{"formula": "adsorbed BHBr2 on Mo(321)", "xc": "rev-vdW-DF2", "shortest bond from adsorbate Br to surface Mo [Å]": 2.69, "shortest bond from adsorbate B to surface Mo [Å]": 2.29, "shortest bond from adsorbate H to surface Mo [Å]": 2.01, "longest Br-B bond length within the adsorbate [Å]": 2.15, "B-H bond length within the adsorbate [Å]": 1.27}
{"formula": "SiHBr3 adspecies on the Si termination of Mo3Si(110)", "xc": "rev-vdW-DF2", "remark": "some starts fell apart, so it may be short-lived", "shortest bond from adsorbate Br to surface Mo [Å]": 2.93, "longest Br-Si bond length within the adsorbate [Å]": 2.26, "Si-H bond length within the adsorbate [Å]": 1.48}